DFT results

Crystal & Symmetry & Method & Remark & Enthalpy of formation [eV atom⁻¹] & experiment \\
\hline
TaNbV$_{2}$O$_{10}$ & Pm & PBE & - & -2.52 & - \\
Hf3Ru2N5 & Immm & PW91 & doubtful: it includes the strain energy of another functional's geometry & -0.96 & - \\
Ge$_{2}$N$_{2}$O & Cmc2$_{1}$ & r2SCAN & - & -0.66 & - \\
Ta$_{3}$Mn$_{3}$Sn$_{2}$ & P-6m2 & PBE & - & 0.13 & - \\
Li$_{5}$AgO$_{2}$S & P4/mmm & optB88-vdW & - & -1.60 & - \\
Ag$_{5}$PdSn$_{2}$ & Pmm2 & PBE & - & -0.10 & - \\
MnCuCd$_{2}$ & P4/mmm & MACE-MPA-0 (machine-learned potential) & - & 0.15 & - \\
Hg$_{2}$HfZrSi$_{2}$ & P-3m1 & LAK & doubtful: it includes the strain energy of another functional's geometry & 0.38 & - \\
δ-TaN & Fm-3m & PET-OMat-S (machine-learned potential) & - & -0.89 & TaN (phase not stated): formation enthalpy -58.2 kcal/mol, or -1.26 eV/atom (298 K) \\
W2TaMoP4 & P-6m2 & MACE-MPA-0 (machine-learned potential) & - & -0.58 & - \\
InTe & R3m & PBE+D3(BJ) & - & -0.27 & InTe (I4/mcm): formation enthalpy -17.2 kcal/mol (298 K) \\
SnPb$_{4}$Se$_{5}$ & I-4m2 & PBEsol & - & -0.28 & - \\
AlB$_{3}$N$_{4}$ & Imm2 & WC & doubtful: it includes the strain energy of another functional's geometry & -1.06 & - \\
Sr$_{3}$CaMn$_{2}$O$_{8}$ & P4mm & PBE+U & - & -2.71 & - \\
HfVO$_{4}$ & Pc & PBEsol & - & -2.99 & - \\
PdNiSn2 & P21/m & PET-OMat-S (machine-learned potential) & - & -0.35 & - \\